Computed values

Ca4Ir2InGaN2 [I4/mmm] / DFT (LDA) (remark: doubtful: the cell and its end members may not have kept one structure) / energy of mixing from Ca2IrInN and Ca2IrGaN in the P4/mmm structure 1.977 meV/atom